Si(100)-(2×1) surface with every surface dimer terminated by one H per atom, etch step (*Ge)2(*SiH)SiH + F2(g) → (*Ge)2SiHF + *SiHF (F2 breaking the Si-Si dimer bond; Ge in place of two of the site's Si neighbours), 1.18 nm² surface cell by r²SCAN+rVV10 -> length of the new Si-F bond in the product (shorter of two) 1.60 Å, length of the new Si-F bond in the product (longer of two) 1.60 Å
CoCp2 adsorbed on a free sheet of graphene, coverage 0.77 per nm², intact by r²SCAN+rVV10 -> shortest non-bonded adsorbate H to surface C distance 2.71 Å, largest adsorption-induced change in Co-C bond length -0.034 Å
SiH3(NMe2) adsorbed on Ge(100)-(2×1), with one OH and one H on each dimer, and every OH on the same side of the row, coverage 0.78 per nm², intact by HSE06-D3//r²SCAN+rVV10 (remark: not checked against measurements; at best metastable, as a reacted form is lower in r2SCAN+rVV10) -> adsorption energy, negative when adsorption is favourable -0.65 eV
amorphous In-Zn oxide (In:Zn = 2:1), O atom (bonded to 4 In at 2.14 to 2.28 Å) (the 2nd highest in coupling of 3 such), defect-free, quenched sample 1 by LAK on r²SCAN geometries (remark: such values missed their lab check; a learned potential made the glass) -> C_Q(¹⁷O) -1.43 MHz
reaction CH3CH2CH2C* → CH3CH2CHC* + H* on Si-terminated ZrSi2(021) (axes c < a < b) by rev-vdW-DF2 -> transition-state C–H bond length for the bond being broken 1.44 Å, ν_imag of the transition state (magnitude, slab frozen) 874 cm^-1, net atomic Bader charges summed over the adsorbate in the transition state -1.48 e, ZPE(TS) − ZPE(reactant state) -0.15 eV
O vacancy occupied by two H in amorphous In-Ga-Zn oxide with In:Ga:Zn = 2:1:3, mean of the values at the individual sites by HISS (remark: a learned potential made the glass; not checked against measurements) -> Ea,min of a single metal-to-metal H hop, q = 0 0.65 eV
gaseous GaBr3(PMe3), name: tribromo(trimethylphosphine)gallium by ωB97M-V without VV10//ωB97X-D3(BJ) (remark: not checked against measurements) -> rotationally averaged electronic polarisability in the static limit 23.4 Å^3
adsorbed SiH3 layer on Sc/Si-terminated ScSi(010) (lattice constants c < a < b), surface cell area 1.16 nm² by rev-vdW-DF2 (remark: not checked against measurements) -> mean formation energy per adsorbate at 6.0 per nm², against SiH4(g) and H2(g) -0.70 eV, mean formation energy per adsorbate at 6.9 per nm², against SiH4(g) and H2(g) -0.56 eV, mean formation energy per adsorbate at 7.7 per nm², against SiH4(g) and H2(g) -0.48 eV
short-circuited SrRuO3/BaTiO3/SrRuO3 (001) capacitor with a tetragonal P4mm film and SrO-terminated electrodes, 17 cation planes thick, ending in TiO2, cubic perovskite SrRuO3 strained to fit the film, abrupt single-domain model, with Hf in place of all the outermost cations at its top interface, polarized toward the top interface by r²SCAN+rVV10 (remark: not checked against measurements) -> out-of-plane polarization of the mid-film structure, evaluated at zero field 23.3 μC/cm2, mid-film electric displacement 22.2 μC/cm2, out-of-plane strain at the film centre with respect to bulk constrained to the same in-plane lattice -0.9 %, average out-of-plane polar cation–anion displacement in the bulk 0.14 Å
exchange reaction Al(CH3)2Cl(g) + AlI3(g) → Al(CH3)2I(g) + AlClI2(g) by collision-limit rate theory on PBE0-D3(BJ)//ωB97X-D3(BJ) (remark: not checked against measurements; no saddle was found, and the real rate may be far lower) -> upper-bound log₁₀[k∞(100 °C)/(cm³ molec⁻¹ s⁻¹)] -9.9, upper-bound log₁₀[k∞(200 °C)/(cm³ molec⁻¹ s⁻¹)] -9.8, upper-bound log₁₀[k∞(300 °C)/(cm³ molec⁻¹ s⁻¹)] -9.7, upper-bound log₁₀[k∞(400 °C)/(cm³ molec⁻¹ s⁻¹)] -9.6
H3PO4-mediated Si–N bond scission in the SiCN model cluster Si(CH3)2(NH2)-NHSiH3 in water, associative attack at 1 molar etchant, with 3 more water molecules included explicitly by ωB97M-V/C-PCM//B3LYP-D4 (remark: this method missed its lab check) -> Gibbs energy ΔG of the post-reactive complex relative to the reactants at infinite separation (25 °C) -25.8 kJ/mol
halite-type AlN with lutetium replacing 33.3% of the host cations, zero stress, one Al32Lu16N48 special quasirandom structure (SQS) by LDA (remark: the same calculation in HSE06 missed its lab check) -> theoretical E_gap (counting any defect levels) 1.20 eV
reaction Ta((CH3)3CNH2)N* → TaN* + (CH3)3CNH2* on N-terminated ε-TaN(10-11) by harmonic transition-state theory on optB88-vdW//rev-vdW-DF2 (remark: the same calculation in rev-vdW-DF2 missed its lab check on barriers) -> log10 of the rate constant of the forward reaction in s⁻¹ at 200 °C -4.7, log10 of the rate constant of the forward reaction in s⁻¹ at 300 °C -1.6, log10 of the rate constant of the forward reaction in s⁻¹ at 400 °C 0.6, log10 of the reverse rate constant in s⁻¹ at 300 °C, per site at unit coverages -3.0
amorphous phase of InGaZnO4 (3 K/ps quench), O atom (bonded to 1 Ga and 2 Zn; 3.93 Å from the defect) at an O vacancy holding two H (charge +2; as one H on metal and a hydroxyl; the missing O was bonded to 2 In and 1 Ga; nearest metals Ga at 1.9 Å, In at 2.0 Å, In at 2.3 Å, Ga at 3.3 Å and Zn at 3.6 Å) by r²SCAN (remark: such values missed their lab check; a learned potential made the glass) -> C_Q(¹⁷O) 5.05 MHz, ηQ 0.48
bare Ru(0001), reaction [C4H9S]* + Hf(NEtMe)4 → NEtMe* + [C4H9S]Hf(NEtMe)3 (Hf(NEtMe)4 = tetrakis(ethylmethylamido)hafnium) at a full inhibitor layer of butanethiol (bound by BuSH → C4H9S* + ½ H2; 5.7 per nm²), 1.57 nm² cell, gas at 10 Pa by transition-state theory on rev-vdW-DF2//r²SCAN+rVV10 (remark: not checked against measurements; a surface atom is drawn up, over an unknown barrier; an inhibitor lifts off the surface, over an unknown barrier; from a constrained structure, not a true saddle; the final products' energy is unknown; with estimated vibrations) -> log10 of the net turnover frequency in s⁻¹ at 150 °C, neglecting competing reactions -95.4, log10 of the net turnover frequency in s⁻¹ at 250 °C, neglecting competing reactions -78.5, log10 of the net turnover frequency in s⁻¹ at 350 °C, neglecting competing reactions -67.0
cubic aluminum antimonide, Co-for-Al substitution by DD-RSH-CAM -> r_min(Co–Sb), charge state q = 0 2.66 Å, displacement of Co from the lattice site in charge state 0 0.03 Å, r_min(Co–Sb), charge state q = -1 2.67 Å, displacement of Co from the lattice site in charge state -1 0.03 Å
SiOCH, modeled as methylated amorphous SiO2 with 2.8 Si-CH3 and 1.4 OH per nm², SiHCl3 adsorbed, 1.45 nm² surface unit cell, gas-phase pressure of 10 Pa by transition-state theory on HSE06-D3(BJ)//r²SCAN+rVV10 (remark: not checked against measurements; one patch of a glass that a learned potential made; the slab may have a lower form) -> log10 of the fractional coverage of physisorbed or chemisorbed intact molecules in equilibrium with the gas at 250 °C, not counting reactions -6.6
hexagonal aluminum nitride (P63mc, hexagonal), Sb_N at the (10-10) IDB* inversion domain boundary, in the q = 0 charge state by HSE06 on r²SCAN geometries (remark: not checked against measurements) -> E_seg at the site nearest the fault plane, negative for binding 0.208 eV, segregation energy at the lowest-energy site near the fault (negative = bound) -0.057 eV
monoclinic ZrO2 (P21/c), interstitial Ti, with the pure elements as reservoirs by r²SCAN with HSE06 band edges (remark: a lower state may be missing; not checked against measurements) -> E_form (EF at midgap) -0.95 eV, energetically most favorable charge state, Fermi level halfway between VBM and CBM 3 e
gas-phase ion-pair formation e⁻ + WPhF5 → WPhF4⁺ + F⁻ + e⁻ by B2GP-PLYP-D3(BJ)//ωB97X-D3(BJ) (remark: not checked against measurements) -> thermochemical reaction threshold ΔE(0 K) 8.50 eV
amorphous In-Ga-Zn oxide (In:Ga:Zn = 2:1:1), In atom (with a share of the trapped electrons; neighbours O at 2.05, 2.13, 2.23 and 2.33 Å; nearest metal In at 2.72 Å; 5.37 Å from the defect) at interstitial H (charge -1; as a hydroxyl; nearest metals Zn at 2.5 Å, Zn at 2.6 Å, Ga at 2.7 Å, In at 2.8 Å and Ga at 3.0 Å) by LAK ΔSCF on r²SCAN geometries (remark: not checked against measurements; a learned potential made the glass; the structure isn't a minimum in HSE06; metals trap two of the electrons, and in HSE06 such forms are almost never as stable as charge +1; includes a lasting rearrangement of the glass; without the cell's charged background, about 0.2 eV higher per unit of positive charge) -> XPS chemical shift ΔEb of the In 3d level relative to its mean in the defect-free film -0.26 eV
bare bixbyite-type In2O3(111), reaction InCl3* + NMe3(g) → InCl3(NMe3)* at a top In atom (originally bonded to 5 O), 1.78 nm² surface cell by RPBE//r²SCAN+rVV10 (remark: not checked against measurements; a state may be metastable; the last uptake includes an O atom's return to its site) -> reaction energy ΔE for taking up the ligand -0.95 eV
pyridine on clean Pt(111), non-dissociative adsorption, θ = 0.94 nm⁻² by r²SCAN+rVV10 -> surface preparation energy (distortion to the adsorption geometry) 0.45 eV, deformation energy of the adsorbate 1.27 eV, interaction energy between the distorted adsorbate and distorted surface -3.81 eV, change in nonlocal dispersion energy on adsorption -0.71 eV
R3m InGaZnO4 with 25% of the Ga atoms replaced by W (3.1×10²¹ cm⁻³), crystal with separate Ga and Zn layers, neutral dopants in a periodic supercell, undoped r2SCAN lattice parameters, Cs site symmetry, without SOC by TASK on r²SCAN geometries (remark: not checked against measurements; another form is close in energy, and other methods may prefer it; dopant states pin the Fermi level, so the carrier count is an estimate) -> Fermi level position with respect to the conduction band edge (EF − Ec) 0.850 eV
surface decomposition of SiBrCl* to SiBr* + Cl* on the Si termination of tetragonal-phase MoSi2(112) by harmonic transition-state theory on RPBE//rev-vdW-DF2 -> log10 of the rate constant of the forward reaction in s⁻¹ at 200 °C 9.3, log10 of the rate constant of the forward reaction in s⁻¹ at 300 °C 9.9, log10 of the rate constant of the forward reaction in s⁻¹ at 400 °C 10.3
t-HfO2 (001) slab in vacuum (P42/nmc, 8 cation layers), indices for (a, b, c) = (3.6, 3.6, 5.2) Å, 2 H2O(ads) per 25 Å² on each side by HSE06 on r²SCAN+rVV10 geometries (remark: this method missed its lab check; it may have no barrier to the lower form; sensitive to the arrangement of H; only metastable; the k-mesh can miss a band edge) -> IP (bulk VBM, average of both sides) 7.46 eV
IrF(CO)3 → Ir(CO)3 + F (gas phase) by ωB97M-V//ωB97X-D3(BJ) (remark: not checked against measurements) -> ΔE_diss(0 K) 4.73 eV
cleavage of the Si–O bond by aqueous HF2⁻ in the Si(OH)3-OSiH3 cluster model of SiO2, 1 further explicit water, etchant at 1 mol/L, associative path by ωB97M-V/SMD//B3LYP-D4 (remark: this method missed its lab check; with so few waters the separated reactants lie too high, so the etchant seems too reactive) -> electronic part (gas phase) of the Gibbs activation barrier at 25 °C -101.4 kJ/mol, continuum solvation component of the Gibbs free energy barrier at 25 °C 73.5 kJ/mol, vibrational zero-point term in the activation Gibbs energy at T = 25 °C 13.7 kJ/mol, thermal enthalpy contribution to the Gibbs free energy of activation at 25 °C -2.4 kJ/mol, activation entropy term −TΔS‡ at 25 °C 55.0 kJ/mol
isolated neutral B–Cs atom pair, lowest state found, positive when the dipole vector (− to +) points toward Cs by scalar-relativistic r²SCAN -> permanent dipole moment (PDM) at R = 1.2 Å 5.70 D, permanent dipole moment (PDM) at R = 1.3 Å 6.25 D, permanent dipole moment (PDM) at R = 1.4 Å 6.64 D, permanent dipole moment (PDM) at R = 1.5 Å 6.82 D, permanent dipole moment (PDM) at R = 1.6 Å 6.80 D, permanent dipole moment (PDM) at R = 1.8 Å 6.60 D
single germanium atom substituted into the palladium lattice 2.3 Å beneath the (111) face by BEEF-vdW on rescaled rev-vdW-DF2 geometries (remark: the same calculation in rev-vdW-DF2 missed its lab check on pure metals) -> E_sub (Ge replacing Pd, solid Ge and Pd as references) -1.68 eV, E_seg (vs. equivalent site 4.5 Å deep, negative when this site is preferred) -0.04 eV
gas-phase reaction Mo(iPr-amd)3 + H2 → MoH(iPr-amd)2 + HiPr-amd, iPr-amd: N,N'-diisopropylacetamidinato by ωB97M(2)//PBE0-D3(BJ) (remark: not checked against measurements) -> enthalpy change of the reaction at 298 K 183.2 kJ/mol
the gas-phase reaction Hf(NHtBu)(NMe2)3 → Hf(NH2)(NMe2)3 + Me2C=CH2 by CCSD(T)//PBE0-D3(BJ) (remark: not checked against measurements) -> enthalpy change of the reaction at 298 K 71.1 kJ/mol